With HISS, we obtain for an N dangling bond (backed by two Si) near the interface of Si3N4 on GaN(1-100) (at a depth of 3.4 Å in amorphous Si3N4 from interface 2) (remark: one site in one model; shallow levels aren't counted) a most stable defect charge state with the Fermi energy at the valence-band maximum of GaN of 1 e and a stable charge state at the CBM of GaN of -1 e.